LDA run on layered hexagonal (held flat) GaN with Mg on 25% of the cation sites and Mo on 8.33% of the cation sites, stress-free, one quasi-random Ga32Mg12Mo4N48 cell (remark: the same calculation in HSE06 missed its lab check; an electronic state is unsure; a structure has almost no gap, so the k-mesh may be too coarse) finished: theoretical E_gap (counting any defect levels) = 0.00 eV
HSE06 on r2SCAN+rVV10 geometries run on polar orthorhombic (Pca21) HfO2 with Y on 6.25% of the cation sites and Mo on 3.12% of the cation sites, zero stress, one Hf29Y2MoO64 special quasirandom structure (SQS) (remark: not checked against measurements) finished: theoretical E_gap (counting any defect levels) = 3.11 eV
DD-PBE0 on r2SCAN+rVV10 geometries run on rutile TiO2 with 4 Ti replaced by P, plus 1 Ti vacancy, per 12 formula units, most stable configuration found, fully relaxed cell, C2 symmetry (remark: not checked against measurements; the rutile cell is partly reconstructed) finished: theoretical E_gap = 4.45 eV
HSE06 on r2SCAN+rVV10 geometries run on Pca2₁ ZrO2 with an uncompensated oxygen-vacancy concentration of 3.12% of the O sublattice, Zr32O62 supercell of a (001) film at -2% biaxial strain, uniform switching path through Pbcm with oxygen crossing the cation planes finished: theoretical E_gap (at the transition state) = 2.52 eV
HSE06 on r2SCAN+rVV10 geometries run on bilayer of BiTeCl (Te-Bi-Cl from the bottom) in AbC AcB stacking, anion positions in capital letters, lowest atomic plane first (remark: not checked against measurements) finished: theoretical E_gap = 1.46 eV
HSE06 on r2SCAN+rVV10 geometries run on Mg/Sn co-substituted GaN in the layered hexagonal phase, kept flat, with cation-site fractions of 16.7% and 16.7%, respectively, zero stress, one Ga32Mg8Sn8N48 special quasirandom structure (SQS) (remark: this method missed its lab check) finished: theoretical E_gap (counting any defect levels) = 1.74 eV
r2SCAN+rVV10 run on perovskite SrZrO3 with 1 Ga substituting for Zr and 1 H interstitial per 8 formula units, most stable configuration found, fully relaxed cell, P1 symmetry (remark: not checked against measurements) finished: theoretical E_gap = 4.24 eV
PBEsol run on Sr/Hf co-substituted GaN in the layered hexagonal phase, kept flat, with cation-site fractions of 8.33% and 8.33%, respectively, zero stress, one Ga40Sr4Hf4N48 special quasirandom structure (SQS) (remark: the same calculation in HSE06 missed its lab check) finished: theoretical E_gap (counting any defect levels) = 1.07 eV
PBEsol run on perovskite BaZrO3 with 1 Zn_Zr and 2 Ta_Zr substitutions in 8 formula units, lowest-energy configuration found, relaxed to zero stress, space group P4/m (remark: not checked against measurements) finished: theoretical E_gap = 2.34 eV
r2SCAN+rVV10 run on zinc blende Al0.75Sc0.25N with Ca on 8.33% of the cation sites and Zr on 8.33% of the cation sites, stress-free, one quasi-random Al28Sc12Zr4Ca4N48 cell (remark: the same calculation in HSE06 missed its lab check) finished: theoretical E_gap (counting any defect levels) = 2.33 eV
r2SCAN+rVV10 run on antipolar Pbca phase of Hf0.5Zr0.5O2 with Sr substituted on 6.25% of the cation sites and 3.12% of the O sites vacant for charge compensation, lattice-matched to the polar phase's (111) plane under -2% biaxial strain, own minimum-energy orientation, cation disorder from a single Hf15Zr15Sr2O62 SQS (remark: not checked against measurements) finished: theoretical E_gap (counting any defect levels) = 4.48 eV
HSE06 on r2SCAN+rVV10 geometries run on Mg/Zr co-substituted AlN in the layered hexagonal phase, kept flat, with cation-site fractions of 16.7% and 16.7%, respectively, epitaxially strained to the (0001) plane of the wurtzite phase at -1% biaxial strain, single Al32Mg8Zr8N48 SQS (remark: this method missed its lab check) finished: theoretical E_gap (counting any defect levels) = 1.70 eV
HSE06 on r2SCAN+rVV10 geometries run on N-doped Pca2₁ Hf0.5Zr0.5O2 with N substituting on 3.12% of the anion sublattice and compensating O vacancies on 1.56% of O sites, (111) thin film, in-plane biaxial strain -2%, one Hf16Zr16O61N2 quasirandom supercell, homogeneous ferroelectric switching with the path passing through the tetragonal polymorph (remark: the tetragonal structure is distorted) finished: theoretical E_gap (at the transition state) = 4.80 eV
r2SCAN run on antipolar Pbca phase of HfO2 with 6.25% cation-site Al and 3.12% anion-site H substitution, zero stress, one Hf30Al2O62H2 special quasirandom structure (SQS) (remark: not checked against measurements) finished: theoretical E_gap (counting any defect levels) = 4.71 eV
HSE06 on r2SCAN+rVV10 geometries run on La-doped Pbcn HfO2 (6.25 cat.% La) with compensating O vacancies on 1.56% of O sites, lattice-matched to the polar phase's (001) plane under -3% biaxial strain, own minimum-energy orientation, cation disorder from a single Hf30La2O63 SQS (remark: not checked against measurements) finished: theoretical E_gap (counting any defect levels) = 4.83 eV
HSE06 on r2SCAN+rVV10 geometries run on bilayer of WSiGeN4 (N-Si-N-W-N-Ge-N from the bottom) in AbBcBbA CaAbAaC stacking, anion positions in capital letters, lowest atomic plane first (remark: not checked against measurements) finished: theoretical E_gap = 1.56 eV
HSE06 on r2SCAN+rVV10 geometries run on N-doped Pca2₁ ZrO2 with N substituting on 3.12% of the anion sublattice and compensating O vacancies on 1.56% of O sites, (111) film at 0% biaxial strain, Zr32O61N2 cell, lowest unconstrained path found for polarization reversal in 32 formula units finished: theoretical E_gap (at the transition state) = 4.84 eV
HSE06 run on cation-anion co-doped m-Hf0.5Zr0.5O2 (P21/c), Sc on 3.12% of cation sites, F on 1.56% of anion sites, zero stress, one Zr16Hf15ScO63F special quasirandom structure (SQS) (remark: not checked against measurements) finished: theoretical E_gap (counting any defect levels) = 5.46 eV
HSE06 on r2SCAN+rVV10 geometries run on bilayer of α-In2Se3-type Al2Te3 (fourfold side up) on α-In2Se3-type Al2Te3 (fourfold side down) in AbBcA BcAaB stacking, anion positions in capital letters, lowest atomic plane first (remark: not checked against measurements) finished: theoretical E_gap = 1.36 eV
HSE06 on r2SCAN+rVV10 geometries run on rock salt ZnO with Na on 25% of the cation sites and Y on 25% of the cation sites, stress-free, one quasi-random Zn24Na12Y12O48 cell (remark: this method missed its lab check) finished: theoretical E_gap (counting any defect levels) = 3.80 eV
HSE06 on r2SCAN+rVV10 geometries run on rock salt AlN with Zn on 12.5% of the cation sites and W on 4.17% of the cation sites, stress-free, one quasi-random Al40Zn6W2N48 cell (remark: this method missed its lab check) finished: theoretical E_gap (counting any defect levels) = 2.00 eV
HSE06 on r2SCAN+rVV10 geometries run on HfO2:Be (3.12 cat%) in the monoclinic P21/c phase with compensating V_O on 1.56% of sites, lattice-matched to the polar phase's (111) plane under -2% biaxial strain, own minimum-energy orientation, cation disorder from a single Hf31BeO63 SQS (remark: not checked against measurements; the monoclinic phase is strongly distorted) finished: theoretical E_gap (counting any defect levels) = 5.86 eV
r2SCAN run on zinc blende ZnO with Co on 4.17% of the cation sites, stress-free, one quasi-random Zn46Co2O48 cell (remark: the same calculation in HSE06 missed its lab check; a structure has almost no gap, so the k-mesh may be too coarse) finished: theoretical E_gap (counting any defect levels) = 0.04 eV
PBEsol run on Pca2₁ Hf0.5Zr0.5O2 with 6.25% Ba on cation sites, compensated by vacancies on 3.12% of O sites, lattice-matched to the polar phase's (001) plane under -2% biaxial strain, own minimum-energy orientation, cation disorder from a single Hf15Zr15Ba2O62 SQS (remark: not checked against measurements) finished: theoretical E_gap (counting any defect levels) = 3.77 eV